First-principles data

hexagonal Ag2O (P-3m1), (11-20) surface, 6.2 Å film; GGA-PBEsol; surface energy σ 1.06 J/m2
Na3LiF4 (Pm-3m); GGA-PBEsol; highest zone-center phonon frequency of the computed cell 331.0 cm-1